Calculated properties

According to r²SCAN, the Sr-Ir-Cu-Ga compound SrIrCuGa in R3m has a states at the Fermi level of 0.47 per eV per atom.
According to r²SCAN, CaCuMg6O8 in P4/mmm has a magnetisation of 0.073 T and a spin polarisation at Fermi level of -94 %.
At the r²SCAN level, the Ta-Ni-Ir compound TaNi4Ir in F-43m shows a net moment of 0.3 μB per atom.
At the HSE level, Tl2MnBr4Cl in P4/mmm shows a sizes of the largest moments within atomic spheres (Mn) of 3.99 μB.
According to r²SCAN, the hafnium tin phosphide Hf6Sn2P in P-62m has a unscreened plasma energy of free electrons of 2.51 eV, a least unscreened plasma energy over polarisations of 1.65 eV, a lowest plasmon of 17.58 eV, a sunlight absorbed by an opaque piece of 44 %, a daylight through a 10 nm film of 20 % and a width of hyperbolic range of 0.00 eV.
According to r²SCAN, the ytterbium osmium silicide YbOs2Si2 in I4/mmm has an interband ε2 (0.5 eV) of 79, an interband ε2 (0.75 eV) of 45, an interband ε2 (1 eV) of 24, an interband ε2 (1.25 eV) of 17, an interband ε2 (1.5 eV) of 14 and an interband ε2 (2 eV) of 11.
At the r²SCAN level, the Hf-Ta-Mo compound HfTaMo14 in Cmmm shows a states at the Fermi level per eV per atom of its element (Hf 5d) of 0.25, a states at the Fermi level per eV per atom of its element (Ta 5d) of 0.29 and a states at the Fermi level per eV per atom of its element (Mo 4d) of 0.44.
At the r²SCAN level, TiTa5Mn6 in Cmmm shows a permittivity at 633 nm (ε1) of 22 and a permittivity at 633 nm (ε2) of 34.
At the r²SCAN level, α-Mg4B2S6O25 shows a field gradient Vzz (B) of -0.89 ×10²¹ V/m², a field gradient's asymmetry (B) of 0.00, a quadrupole coupling size (B) of 0.878 MHz, a highest NQR line (B) of 0.439 MHz, a field gradient Vzz (S) of 2.46 ×10²¹ V/m² and a field gradient's asymmetry (S) of 0.53.
At the r²SCAN level, the Mg-Rh-Ag-In compound Mg3Rh2AgIn3 in P-62m shows a colour CIELAB (L*) of 75, a colour CIELAB (a*) of 9, a colour CIELAB (b*) of 0.00 and a colour CIELAB (C*) of 9.
According to r²SCAN, the cesium thallium yttrium fluoride Cs2TlYF6 in Fm-3m has an energy above hull of 18 meV/atom, a cohesive energy of 4.63 eV/atom, a density of 4.98 g/cm³ and a formation energy with spin-orbit coupling of -3.324 eV/atom.
According to r²SCAN+U, the barium gadolinium cobalt oxide Ba2Gd2Co4O11 in P2/m has a shear modulus of 75.1 GPa, a Young's modulus of 193 GPa, a Poisson ratio of 0.28, a density of 7.14 g/cm³, a hydrostatic bulk modulus of 148 GPa and a universal anisotropy index of 0.19.
According to r²SCAN, V3CrFe2 in P4/mmm has a reflectance (450 nm) of 53 %, a reflectance (550 nm) of 53 %, a reflectance (633 nm) of 52 % and a reflectance (650 nm) of 52 %.
According to r²SCAN+rVV10, C4H7NO4 in C2/c has an energy of formation of -0.7 eV per atom.
According to r²SCAN, the Ba-Sr-Ca compound Ba5SrCa2 in Pmc21 has a net moment of 0.0 μB per atom.
At the r²SCAN level, barium dititanate (BaTi2O5) in C2 shows a bulk modulus of 132 GPa.
According to r²SCAN, the Ag-Au-Zn compound Ag3Au4Zn4 in P-1 has an energy of formation of -0.1 eV per atom.
According to r²SCAN, Na2Ta2SeS3 in P3m1 has a calculated least direct gap with spin-orbit coupling of 1.15 eV.
At the r²SCAN+rVV10 level, YUPo4 in Imm2 shows an energy of formation of -0.9 eV per atom.
At the r²SCAN level, the copper zirconium selenide Cu3ZrSe4 in Amm2 shows an interband ε2 (3 eV) of 5.4 and an interband ε2 (5 eV) of 6.2.
At the r²SCAN+rVV10 level, Cu(NH3)2Br in C2/c shows an electrons per atom (filled shells, Cu 3d) of 9.7, a band centre from the valence band top (filled shells, Cu 3d) of -1.68 eV, an electrons per atom (filled shells, N 2p) of 4.4, a band centre from the valence band top (filled shells, N 2p) of -7.56 eV, an electrons per atom (filled shells, H 1s) of 0.5 and a band centre from the valence band top (filled shells, H 1s) of -8.65 eV.
At the r²SCAN level, the Pd-Al-Sn compound Pd9AlSn2 in P4/mmm shows a calculated band gap with spin-orbit coupling of 0.00 eV.
At the r²SCAN level, the magnesium scandium tantalum nitride Mg2ScTa3N6 in C2/m shows a volume of 11 Å³ per atom.
At the r²SCAN level, K2NpSnO6 in Fm-3m shows an energy of formation of -2.5 eV per atom.
At the r²SCAN+rVV10 level, the In-Bi compound In2Bi in I4/mmm shows a field gradient Vzz (In) of -1.55 ×10²¹ V/m², a field gradient's asymmetry (In) of 0.00, a quadrupole coupling size (In) of 28.8 MHz, a highest NQR line (In) of 4.81 MHz, a field gradient Vzz (Bi) of 19.4 ×10²¹ V/m² and a field gradient's asymmetry (Bi) of 0.00.
According to r²SCAN, Hf3C2S in P63/mmc has a states at Fermi level with spin-orbit coupling of 0.15 per eV per atom and a cohesive energy with spin-orbit coupling of 7.40 eV/atom.
At the r²SCAN level, the Ba-Cu-Au-In compound Ba2CuAu6In in C2/m shows a reflectance (450 nm) of 49 %, a reflectance (550 nm) of 59 %, a reflectance (633 nm) of 61 % and a reflectance (650 nm) of 61 %.
According to HSE, CoP3O9 in Pccn has a sizes of the largest moments within atomic spheres (Co) of 3.16 μB.
According to r²SCAN+rVV10, Zn(TFSI)2 (ZnC4N2S4O8F12) in P21/c has an elastic constant (C46) of -3.1 GPa.
According to r²SCAN+U+rVV10, Cs2SrCrI6 in C2/m has a net moment of 0.4 μB per atom.
According to r²SCAN, SrPd3As in P4/nmm has a bulk modulus of 99 GPa.
At the r²SCAN level, the sodium chromium uranium selenide Na3Cr2USe6 in C2/m shows a net moment of 0.8 μB per atom.